Simulation summary

With vdW-DF-cx, we obtain for a free-standing 2D crystal of NbMoSe₃Te (Pmn2₁, no. 31) (2 layers) a density of states N(E) averaged over approximately EF ± 0.2 eV of 0.831 states/eV per atom.